La2Cu2O2TeS (P4mm), Mg replacing La (Mg_La), 1b site (0.5, 0.5, 0.27), under growth conditions most favorable to the defect / r2SCAN with HSE06 band edges / energy of defect formation with the Fermi level at the gap centre: 0.26 eV